DFT results

Aluminum incorporated on the silicon sublattice (5-fold site) in La$_{2}$Rh$_{4}$Si$_{3}$Ti (C222) (on 1 of 9 sublattice sites) was studied in DFT (r2SCAN), where its lattice parameter a equals 5.895 Å, its b equals 5.899 Å, its cell length c equals 10.37 Å, its average bond length at the dopant site (5 nearest neighbors) equals 2.504 Å and its relative change in volume per atom equals 0.703 %.
Within DFT (r2SCAN), silver incorporated on the cadmium sublattice (site 2 of 3) in Cd$_{3}$Te$_{7}$Zn$_{4}$ (R3m) (on 1 of 9 sublattice sites) is found to have a lattice parameter a of 4.429 Å, a cell length c of 76.97 Å, an average bond length at the dopant site (4 nearest neighbors) of 2.736 Å and a relative change in volume per atom of -0.684 %.
Within DFT (PBEsol), Co2Cu5Al (R-3m) is found to have a lattice parameter a of 2.538 Å and a cell length c of 49.48 Å.
CaGeIr$_{2}$Si (I4mm) was studied in DFT (r2SCAN), where its lattice parameter a equals 4.127 Å and its cell length c equals 10.17 Å.